compound & symmetry & system & method & net magnetization [Bohr magnetons per atom] \\
\hline
CrKS$_2$ & R$\bar{3}$m & biaxial ε$_∥$ = -3.6%, (0001) plane & TASK & 0.75 \\